{"compound": "GaPSeS3", "space_group": "P1, no. 1", "method": "DFT (r2SCAN)", "4s orbital population per Ga atom (occupied states)": 1.0, "occupied Ga 4s band center relative to the valence band maximum [eV]": -7.50, "4p orbital population per Ga atom (occupied states)": 1.7, "3p orbital population per P atom (occupied states)": 2.9, "4p orbital population per Se atom (occupied states)": 4.3, "occupied Se 4p band center relative to the valence band maximum [eV]": -2.05}
{"compound": "Ru2ZnO6", "space_group": "P4_2/mnm, no. 136", "method": "DFT (r2SCAN)", "3d orbital population per Zn atom (occupied states)": 9.9, "occupied Zn 3d band center relative to the valence band maximum [eV]": -5.18, "4d orbital population per Ru atom (occupied states)": 5.6, "occupied Ru 4d band center relative to the valence band maximum [eV]": -4.38, "2p orbital population per O atom (occupied states)": 4.9, "occupied O 2p band center relative to the valence band maximum [eV]": -3.87}
{"compound": "Ca4SiN4", "space_group": "P-1, no. 2", "method": "DFT (r2SCAN)", "3p orbital population per Si atom (occupied states)": 1.1, "occupied Si 3p band center relative to the valence band maximum [eV]": -3.30, "2p orbital population per N atom (occupied states)": 4.7, "occupied N 2p band center relative to the valence band maximum [eV]": -1.67}
{"compound": "C14H18BrNO4S", "space_group": "P2_1, no. 4", "method": "r2SCAN+rVV10", "2p orbital population per N atom (occupied states)": 3.7, "occupied N 2p band center relative to the valence band maximum [eV]": -4.71, "3p orbital population per S atom (occupied states)": 1.6, "occupied S 3p band center relative to the valence band maximum [eV]": -6.89, "4p orbital population per Br atom (occupied states)": 5.2, "occupied Br 4p band center relative to the valence band maximum [eV]": -0.99}
{"compound": "ZrEuSi3O9", "space_group": "P-6c2, no. 188", "method": "DFT (r2SCAN)", "3p orbital population per Si atom (occupied states)": 0.9, "occupied Si 3p band center relative to the valence band maximum [eV]": -8.51, "2p orbital population per O atom (occupied states)": 5.1, "occupied O 2p band center relative to the valence band maximum [eV]": -6.72}
{"compound": "Ga2FeSc6", "space_group": "P-62m, no. 189", "method": "DFT (r2SCAN)", "4p orbital population per Ga atom (occupied states)": 2.8, "gallium 4p band centre (filled states only, Fermi level at zero) [eV]": -1.73}
{"compound": "YCeRb2S4", "space_group": "P2/m, no. 10", "method": "r2SCAN+rVV10", "4p orbital population per Rb atom (occupied states)": 6.0, "occupied Rb 4p band center relative to the valence band maximum [eV]": -11.98, "5d orbital population per Ce atom (occupied states)": 1.7, "4f orbital population per Ce atom (occupied states)": 1.2, "occupied Ce 4f band center relative to the valence band maximum [eV]": -0.34, "4d orbital population per Y atom (occupied states)": 1.7}
{"compound": "C10H10Br4I2N2O2U", "space_group": "P-1, no. 2", "method": "r2SCAN+rVV10", "2p orbital population per N atom (occupied states)": 3.4, "occupied N 2p band center relative to the valence band maximum [eV]": -6.95, "1s orbital population per H atom (occupied states)": 0.6, "occupied H 1s band center relative to the valence band maximum [eV]": -6.42, "6d orbital population per U atom (occupied states)": 1.9, "occupied U 6d band center relative to the valence band maximum [eV]": -2.76}
{"compound": "Mn5As3O12Cl", "space_group": "P6_3/m, no. 176", "method": "r2SCAN+U", "3d orbital population per Mn atom (occupied states)": 5.2, "occupied Mn 3d band center relative to the valence band maximum [eV]": -2.37, "4s orbital population per As atom (occupied states)": 0.5, "occupied As 4s band center relative to the valence band maximum [eV]": -9.58, "4p orbital population per As atom (occupied states)": 1.2, "occupied As 4p band center relative to the valence band maximum [eV]": -5.96}
{"compound": "ScTe5", "space_group": "Cmcm, no. 63", "method": "r2SCAN+rVV10", "3d orbital population per Sc atom (occupied states)": 1.9, "scandium 3d band centre (filled states only, Fermi level at zero) [eV]": -1.87, "5s orbital population per Te atom (occupied states)": 1.9, "tellurium 5s band centre (filled states only, Fermi level at zero) [eV]": -10.98, "5p orbital population per Te atom (occupied states)": 4.2, "tellurium 5p band centre (filled states only, Fermi level at zero) [eV]": -2.59}
{"compound": "LaTaRh2Sb2", "space_group": "Pmn21", "method": "DFT (r2SCAN)", "5d orbital population per La atom (occupied states)": 2.3, "occupied La 5d band center relative to the valence band maximum [eV]": -2.28, "4f orbital population per La atom (occupied states)": 0.2, "occupied La 4f band center relative to the valence band maximum [eV]": -1.99, "5d orbital population per Ta atom (occupied states)": 3.7, "occupied Ta 5d band center relative to the valence band maximum [eV]": -2.70}
{"compound": "C14H12F2N4S2", "space_group": "P-1, no. 2", "method": "r2SCAN+rVV10", "3p orbital population per S atom (occupied states)": 3.9, "occupied S 3p band center relative to the valence band maximum [eV]": -3.16, "2p orbital population per F atom (occupied states)": 5.2, "occupied F 2p band center relative to the valence band maximum [eV]": -6.63}
{"compound": "C16H13NO3S", "space_group": "P-1, no. 2", "method": "r2SCAN+rVV10", "2p orbital population per N atom (occupied states)": 3.6, "occupied N 2p band center relative to the valence band maximum [eV]": -3.13, "3p orbital population per S atom (occupied states)": 1.5, "occupied S 3p band center relative to the valence band maximum [eV]": -7.28}
{"compound": "Ag2RuLa5", "space_group": "Pbam, no. 55", "method": "DFT (r2SCAN)", "4d orbital population per Ag atom (occupied states)": 9.7, "silver 4d band centre (filled states only, Fermi level at zero) [eV]": -5.16}
{"compound": "C6H6Br2", "space_group": "P3_221, no. 154", "method": "r2SCAN+rVV10", "2p orbital population per C atom (occupied states)": 3.1, "1s orbital population per H atom (occupied states)": 0.7, "occupied H 1s band center relative to the valence band maximum [eV]": -5.11, "4p orbital population per Br atom (occupied states)": 5.0, "occupied Br 4p band center relative to the valence band maximum [eV]": -1.99}
{"compound": "C12H12Cl4N2O2Pu", "space_group": "P-1, no. 2", "method": "r2SCAN+rVV10", "5f orbital population per Pu atom (occupied states)": 4.9, "occupied Pu 5f band center relative to the valence band maximum [eV]": -1.69, "2p orbital population per C atom (occupied states)": 2.7, "occupied C 2p band center relative to the valence band maximum [eV]": -4.83, "2p orbital population per O atom (occupied states)": 4.1, "occupied O 2p band center relative to the valence band maximum [eV]": -3.33}
{"compound": "Rh4GeAs3", "space_group": "Pm, no. 6", "method": "DFT (r2SCAN)", "4s orbital population per As atom (occupied states)": 1.6, "arsenic 4s band centre (filled states only, Fermi level at zero) [eV]": -12.22, "4p orbital population per As atom (occupied states)": 3.3, "arsenic 4p band centre (filled states only, Fermi level at zero) [eV]": -4.83}
{"compound": "Ca2AgO2(AsO4)", "space_group": "Cmc21", "method": "DFT (r2SCAN)", "4d orbital population per Ag atom (occupied states)": 9.0, "occupied Ag 4d band center relative to the valence band maximum [eV]": -4.06, "4s orbital population per As atom (occupied states)": 0.5, "occupied As 4s band center relative to the valence band maximum [eV]": -7.72, "4p orbital population per As atom (occupied states)": 1.2, "occupied As 4p band center relative to the valence band maximum [eV]": -4.25}
{"compound": "YS2Cl2", "space_group": "P-1, no. 2", "method": "r2SCAN+rVV10", "4d orbital population per Y atom (occupied states)": 1.7, "3p orbital population per S atom (occupied states)": 4.2, "3p orbital population per Cl atom (occupied states)": 5.4, "occupied Cl 3p band center relative to the valence band maximum [eV]": -2.54}
{"compound": "Al4CoB2O10", "space_group": "P2_1/c, no. 14", "method": "r2SCAN+U", "3d orbital population per Co atom (occupied states)": 7.2, "occupied Co 3d band center relative to the valence band maximum [eV]": -2.32, "3p orbital population per Al atom (occupied states)": 0.7, "occupied Al 3p band center relative to the valence band maximum [eV]": -4.86, "2p orbital population per B atom (occupied states)": 1.0, "occupied B 2p band center relative to the valence band maximum [eV]": -6.22}
{"compound": "InCeSrCl6", "space_group": "P-31c, no. 163", "method": "r2SCAN+U", "3p orbital population per Cl atom (occupied states)": 5.5, "occupied Cl 3p band center relative to the valence band maximum [eV]": -2.99}
{"compound": "C14H6K2O18Tb2", "space_group": "P-1, no. 2", "method": "r2SCAN+rVV10", "2p orbital population per C atom (occupied states)": 2.3, "occupied C 2p band center relative to the valence band maximum [eV]": -5.38, "2p orbital population per O atom (occupied states)": 4.7, "occupied O 2p band center relative to the valence band maximum [eV]": -3.17}
{"compound": "InPtEr", "space_group": "P-62m, no. 189", "method": "DFT (r2SCAN)", "5p orbital population per In atom (occupied states)": 2.2, "indium 5p band centre (filled states only, Fermi level at zero) [eV]": -2.85}
{"compound": "TiTl3Cl7", "space_group": "Cm, no. 8", "method": "r2SCAN+rVV10", "6s orbital population per Tl atom (occupied states)": 1.9, "occupied Tl 6s band center relative to the valence band maximum [eV]": -3.10, "6p orbital population per Tl atom (occupied states)": 0.8, "3d orbital population per Ti atom (occupied states)": 2.4, "3p orbital population per Cl atom (occupied states)": 5.4, "occupied Cl 3p band center relative to the valence band maximum [eV]": -2.18}
{"compound": "InNb3Ti", "space_group": "C2/m, no. 12", "method": "DFT (r2SCAN)", "5p orbital population per In atom (occupied states)": 2.3, "indium 5p band centre (filled states only, Fermi level at zero) [eV]": -2.91}
{"compound": "aluminum orthovanadate", "space_group": "Pnc2, no. 30", "method": "DFT (r2SCAN)", "3p orbital population per Al atom (occupied states)": 0.6, "occupied Al 3p band center relative to the valence band maximum [eV]": -4.22, "3d orbital population per V atom (occupied states)": 2.8, "occupied V 3d band center relative to the valence band maximum [eV]": -3.89, "2p orbital population per O atom (occupied states)": 4.9, "occupied O 2p band center relative to the valence band maximum [eV]": -2.94}
{"compound": "Cd3PdY3Ge2", "space_group": "P-62m, no. 189", "method": "DFT (r2SCAN)", "4d orbital population per Y atom (occupied states)": 2.2, "yttrium 4d band centre (filled states only, Fermi level at zero) [eV]": -2.25, "4d orbital population per Pd atom (occupied states)": 9.4, "palladium 4d band centre (filled states only, Fermi level at zero) [eV]": -3.10, "4d orbital population per Cd atom (occupied states)": 9.9, "cadmium 4d band centre (filled states only, Fermi level at zero) [eV]": -9.15}
{"compound": "GaAu8Si2", "space_group": "C2/m, no. 12", "method": "DFT (r2SCAN)", "5d orbital population per Au atom (occupied states)": 9.6, "gold 5d band centre (filled states only, Fermi level at zero) [eV]": -5.00, "4s orbital population per Ga atom (occupied states)": 1.4, "gallium 4s band centre (filled states only, Fermi level at zero) [eV]": -6.78, "4p orbital population per Ga atom (occupied states)": 2.3, "gallium 4p band centre (filled states only, Fermi level at zero) [eV]": -4.47}
{"compound": "K2NaAs", "space_group": "P63/mmc", "method": "r2SCAN+rVV10", "3p orbital population per K atom (occupied states)": 6.0, "occupied K 3p band center relative to the valence band maximum [eV]": -14.69, "4s orbital population per As atom (occupied states)": 1.8, "occupied As 4s band center relative to the valence band maximum [eV]": -8.64, "4p orbital population per As atom (occupied states)": 4.8, "occupied As 4p band center relative to the valence band maximum [eV]": -0.52}
{"compound": "MoAcO4", "space_group": "I4_1/a, no. 88", "method": "r2SCAN+U", "6d orbital population per Ac atom (occupied states)": 1.0, "occupied Ac 6d band center relative to the valence band maximum [eV]": -4.97, "5f orbital population per Ac atom (occupied states)": 0.4, "occupied Ac 5f band center relative to the valence band maximum [eV]": -4.35, "4d orbital population per Mo atom (occupied states)": 3.6, "occupied Mo 4d band center relative to the valence band maximum [eV]": -5.33}
{"compound": "Ni5O12As2", "space_group": "C2, no. 5", "method": "r2SCAN+U", "3d orbital population per Ni atom (occupied states)": 8.1, "occupied Ni 3d band center relative to the valence band maximum [eV]": -3.61, "4s orbital population per As atom (occupied states)": 0.5, "occupied As 4s band center relative to the valence band maximum [eV]": -10.07, "4p orbital population per As atom (occupied states)": 1.2, "occupied As 4p band center relative to the valence band maximum [eV]": -6.12}
{"compound": "TiMgRb2S4", "space_group": "I-4, no. 82", "method": "r2SCAN+rVV10", "4p orbital population per Rb atom (occupied states)": 6.0, "occupied Rb 4p band center relative to the valence band maximum [eV]": -9.68, "3d orbital population per Ti atom (occupied states)": 2.6, "3p orbital population per S atom (occupied states)": 5.1, "occupied S 3p band center relative to the valence band maximum [eV]": -1.14}